Simulation summary

cubic AsTe [Fm3̄m]
functional: r2SCAN+rVV10
elongation of the equilibrium shape: 1
flatness of the equilibrium shape: 1
mean surface energy of the equilibrium shape: 0.417 J/m²
formation energy of a 5 nm particle: 0.202 eV per atom
sphericity of the equilibrium shape: 0.96